{"formula": "substrate-free film of 6 cation layers cut parallel to (10-10) from a wurtzite-type GaN crystal (P63mc)", "case": "2×1 cell, bare, doped with 1 Al for Ga per 33 Å² cell, dopants in the middle layers", "xc": "r2SCAN on r2SCAN+rVV10 geometries", "remark": "not checked against measurements", "solution energy (taking up wurtzite AlN and giving off wurtzite GaN) [eV per Al]": 0.027, "absolute change in vacuum-level offset upon doping [eV]": 0.01}